NaVF₃ (No. 70) was studied in r²SCAN+rVV10, where its volume equals 12.9 Å³ per atom.

Within DFT-r2SCAN, Ni3Sn10As10 (P3m1) is found to have a volume of 21.9 Å³ per atom.